Calculations on IrNiLa₂B₂N₂ (P4̄m2) with DFT (r2SCAN) yield a V_zz at the B nucleus of -1.22 ×10²¹ V/m², a B quadrupolar coupling constant C_Q (absolute value) of 1.20 MHz, a highest NQR transition frequency for B of 0.619 MHz and an electric field gradient asymmetry η at the nitrogen nucleus of 0.46. With DFT (r2SCAN), we obtain for Pt₃Y₅ (P6₃/mcm) a V_zz at the Pt nucleus of 9.34 ×10²¹ V/m² and an electric field gradient asymmetry η at the platinum nucleus of 0.24. With DFT (r2SCAN), we obtain for CaAgAuGa2 (Imm2) a V_zz at the Ag nucleus of 1.71 ×10²¹ V/m² and an electric field gradient asymmetry η at the silver nucleus of 0.87. With DFT (r2SCAN), we obtain for PtNi₃Y₄ (Pm) a V_zz at the Pt nucleus of 16.4 ×10²¹ V/m² and an electric field gradient asymmetry η at the platinum nucleus of 0.55. With DFT (r2SCAN), we obtain for IrMgPb₂O₆ (P2₁/c) a V_zz at the Ir nucleus of 2.22 ×10²¹ V/m², an electric field gradient asymmetry η at the iridium nucleus of 0.92, an Ir quadrupolar coupling constant C_Q (absolute value) of 43.9 MHz and a highest NQR transition frequency for Ir of 24.8 MHz. Calculations on Sn₄Au₂Pt (C2/m) with DFT (r2SCAN) yield a V_zz at the Pt nucleus of -3.25 ×10²¹ V/m², an electric field gradient asymmetry η at the platinum nucleus of 0.09, a V_zz at the Au nucleus of -11.3 ×10²¹ V/m², an electric field gradient asymmetry η at the gold nucleus of 0.31, an Au quadrupolar coupling constant C_Q (absolute value) of 149 MHz and a highest NQR transition frequency for Au of 75.9 MHz. With DFT (r2SCAN), we obtain for MgZr2Ir5B2 (P4/mbm) a V_zz at the B nucleus of -0.27 ×10²¹ V/m² and a B quadrupolar coupling constant C_Q (absolute value) of 0.265 MHz. Calculations on LaPt4Zn (F-43m) with DFT (r2SCAN) yield a V_zz at the Pt nucleus of -27.4 ×10²¹ V/m² and an electric field gradient asymmetry η at the platinum nucleus of 0.00. Calculations on PtRh₅Hf₂ (Pbam) with DFT (r2SCAN) yield a V_zz at the Hf nucleus of 0.88 ×10²¹ V/m², an electric field gradient asymmetry η at the hafnium nucleus of 0.03, a Hf quadrupolar coupling constant C_Q (absolute value) of 71.6 MHz, a highest NQR transition frequency for Hf of 15.3 MHz, a V_zz at the Pt nucleus of -8.62 ×10²¹ V/m² and an electric field gradient asymmetry η at the platinum nucleus of 0.15. Calculations on Al₄PtNiY₂ (Amm2) with DFT (r2SCAN) yield a V_zz at the Pt nucleus of 12.3 ×10²¹ V/m² and an electric field gradient asymmetry η at the platinum nucleus of 0.14. Calculations on PtPdRh₂ (P4mm) with DFT (r2SCAN) yield a V_zz at the Pt nucleus of 1.75 ×10²¹ V/m² and an electric field gradient asymmetry η at the platinum nucleus of 0.00. With r2SCAN+rVV10, we obtain for NpNCl (R3̄m) a V_zz at the N nucleus of -0.52 ×10²¹ V/m², an electric field gradient asymmetry η at the nitrogen nucleus of 0.00, a N quadrupolar coupling constant C_Q (absolute value) of 0.255 MHz, a highest NQR transition frequency for N of 0.191 MHz, a V_zz at the Cl nucleus of 0.75 ×10²¹ V/m² and an electric field gradient asymmetry η at the chlorine nucleus of 0.00. With DFT (r2SCAN), we obtain for Zn₂Pt₃Mo (P4/mmm) a V_zz at the Mo nucleus of 0.34 ×10²¹ V/m², an electric field gradient asymmetry η at the molybdenum nucleus of 0.00, a Mo quadrupolar coupling constant C_Q (absolute value) of 0.182 MHz and a highest NQR transition frequency for Mo of 0.055 MHz. With DFT (r2SCAN), we obtain for Pd₂IrRu (R3m) a V_zz at the Ir nucleus of 6.65 ×10²¹ V/m² and an electric field gradient asymmetry η at the iridium nucleus of 0.00. With DFT (r2SCAN), we obtain for IrZrLa (P4/nmm) a V_zz at the Ir nucleus of 20.3 ×10²¹ V/m², an electric field gradient asymmetry η at the iridium nucleus of 0.00, an Ir quadrupolar coupling constant C_Q (absolute value) of 400 MHz and a highest NQR transition frequency for Ir of 200 MHz. With DFT (r2SCAN), we obtain for CdOsK₂H₆ (P3̄m1) a V_zz at the Os nucleus of 18.5 ×10²¹ V/m² and an electric field gradient asymmetry η at the osmium nucleus of 0.00. With DFT (r2SCAN), we obtain for In₂Cu₂Pt₂ZrHf (P4̄m2) a V_zz at the Pt nucleus of 0.61 ×10²¹ V/m² and an electric field gradient asymmetry η at the platinum nucleus of 0.62. With DFT (r2SCAN), we obtain for La8RhIrPt2 (P2/m) a V_zz at the Pt nucleus of -35.6 ×10²¹ V/m² and an electric field gradient asymmetry η at the platinum nucleus of 0.62. With DFT (r2SCAN), we obtain for AuRu₄Sc₅ (P4/mmm) a V_zz at the Au nucleus of -21.0 ×10²¹ V/m², an electric field gradient asymmetry η at the gold nucleus of 0.00, an Au quadrupolar coupling constant C_Q (absolute value) of 278 MHz and a highest NQR transition frequency for Au of 139 MHz. Calculations on Sc3Ir2PdSn3 (P-62m) with DFT (r2SCAN) yield a V_zz at the Ir nucleus of 33.4 ×10²¹ V/m² and an electric field gradient asymmetry η at the iridium nucleus of 0.00. With DFT (r2SCAN), we obtain for Ho2OsGe2 (C2/m) a V_zz at the Os nucleus of 14.3 ×10²¹ V/m², an electric field gradient asymmetry η at the osmium nucleus of 0.63, an Os quadrupolar coupling constant C_Q (absolute value) of 297 MHz and a highest NQR transition frequency for Os of 158 MHz. Calculations on Ir₃MgSi₇ (R3̄c) with DFT (r2SCAN) yield a V_zz at the Ir nucleus of 4.02 ×10²¹ V/m² and an electric field gradient asymmetry η at the iridium nucleus of 0.11. Calculations on Cs3Ge2H4 (C2/c) with r2SCAN+rVV10 yield a V_zz at the Ge nucleus of -10.9 ×10²¹ V/m², an electric field gradient asymmetry η at the germanium nucleus of 0.78, a Ge quadrupolar coupling constant C_Q (absolute value) of 51.5 MHz and a highest NQR transition frequency for Ge of 8.15 MHz. Calculations on IrAg₂KBr₈ (P1̄) with r2SCAN+rVV10 yield a V_zz at the Ag nucleus of -1.59 ×10²¹ V/m². Calculations on Pt₃MoW (C2/m) with DFT (r2SCAN) yield a V_zz at the Mo nucleus of 1.58 ×10²¹ V/m², a Mo quadrupolar coupling constant C_Q (absolute value) of 0.840 MHz and a highest NQR transition frequency for Mo of 0.249 MHz. With DFT (r2SCAN), we obtain for BaPt3In2 (P6/mmm) a V_zz at the Pt nucleus of 9.49 ×10²¹ V/m² and an electric field gradient asymmetry η at the platinum nucleus of 0.70. With DFT (r2SCAN), we obtain for Pt₂Ni₆V (C2/m) a V_zz at the Pt nucleus of -8.50 ×10²¹ V/m² and an electric field gradient asymmetry η at the platinum nucleus of 0.66. With DFT (r2SCAN), we obtain for PdIr₂Rh (R3̄m) a V_zz at the Ir nucleus of 4.64 ×10²¹ V/m², an electric field gradient asymmetry η at the iridium nucleus of 0.00, an Ir quadrupolar coupling constant C_Q (absolute value) of 91.6 MHz and a highest NQR transition frequency for Ir of 45.8 MHz. Calculations on Au₂SbTe (R3̄m) with DFT (r2SCAN) yield a V_zz at the Au nucleus of 0.08 ×10²¹ V/m², an electric field gradient asymmetry η at the gold nucleus of 0.00, an Au quadrupolar coupling constant C_Q (absolute value) of 1.04 MHz and a highest NQR transition frequency for Au of 0.518 MHz. Calculations on Au₂Li₂KAs₂ (R3̄m) with DFT (r2SCAN) yield a V_zz at the Au nucleus of 25.0 ×10²¹ V/m². Calculations on TiVPt2 (P4/mmm) with DFT (r2SCAN) yield a V_zz at the Pt nucleus of -7.17 ×10²¹ V/m² and an electric field gradient asymmetry η at the platinum nucleus of 0.36. With DFT (r2SCAN), we obtain for InPtRhSc (I4̄m2) a V_zz at the Rh nucleus of 1.34 ×10²¹ V/m².